According to DFT (PBEsol), NaLi5ZnGa2 [Cm] has a DOS within ~0.4 eV of EF of 0.381 states/eV per atom and an enthalpy of mixing ΔH_mix from the C2/m end members Na₆ZnGa₂ and Li₆ZnGa₂ of 14.56 meV/atom.
At the DFT (PBEsol) level, C substituting for N in δ′-NbN [P63/mmc] (1 in 18) shows a DOS within ~0.4 eV of EF of 0.239 states/eV per atom.
At the DFT (PBEsol) level, V_Pd× in PtPdSi [No. 119] (24 atoms/cell) shows a DOS within ~0.4 eV of EF of 0.393 states/eV per atom.
At the DFT (PBEsol) level, V_Ge× (next to 4 Ge) in Ge₂SiC [No. 8] (32 atoms/cell) shows a DOS within ~0.4 eV of EF of 0.098 states/eV per atom.